Computed values

We ran DFT (r2SCAN) on Zn2TeS (space group P-4m2) (at 300 K) and found that its intragranular κ_lat along the a axis (grain size 100 nm) is 5.7 W m-1 K-1, its lattice thermal conductivity along the b axis within a single 100 nm grain is 5.7 W m-1 K-1 and its κL ∥ c (within one 100 nm grain) is 4.1 W m-1 K-1.
We ran r2SCAN and r2SCAN+rVV10 on C₁₂H₆N₂O₄Pb (space group Pmn2₁, no. 31) and found that its electronic dielectric constant is 3.71, its ε_ion is 3.40, its refractive index n is 1.93, its double refraction is 0.609, its reflectivity below the band gap is 0.100 and its electronic part of the polarisability (αel) is 29.1 Å³ per formula unit.
We ran DFT (r2SCAN) on TbWB₄ (space group Pbam, no. 55) (remark: without LO-TO splitting) and found that its highest Γ-point phonon frequency is 872 cm-1.
When Ag8SF6 (space group R-3) is calculated with HSE06+SOC, the Seebeck coefficient along a at zero doping and T = 600 K is -604 μV/K, the Seebeck coefficient along a at zero doping and T = 900 K is -438 μV/K, the intrinsic Scc(600 K) is -637 μV/K and the intrinsic Scc(900 K) is -470 μV/K.
When Ca₃Mn₂Si₄O₁₄ (space group C2/c, no. 15) is calculated with r2SCAN+U, the heat capacity per unit mass at constant volume and 298 K is 0.690 J/(g K).
When gallium selenate (Ga₂(SeO₄)₃) (space group R-3, no. 148) is calculated with DFT (r2SCAN) (remark: without LO-TO splitting), the highest Γ-point phonon frequency is 997 cm-1.
When Y2SnSe4 (space group C2/m) is calculated with r2SCAN+rVV10, the maximum phonon frequency is 239 cm-1, the highest Γ-point LO phonon wavenumber is 239 cm-1, the first moment of the normalized phonon density of states is 123 cm-1, the first-moment Debye temperature is 235 K, the maximum phonon gap width Δω_max is 0 cm-1 and the zero-point energy correction is 22.8 meV/atom.
We ran r2SCAN+rVV10 on BaSrZnP₂ (space group Cmc2₁, no. 36) and found that its single-axis rms displacement u_rms (Ba, 0 K) is 0.041 Å, its single-axis rms displacement u_rms (Sr, 0 K) is 0.042 Å, its single-axis rms displacement u_rms (Zn, 0 K) is 0.050 Å and its single-axis rms displacement u_rms (P, 0 K) is 0.052 Å.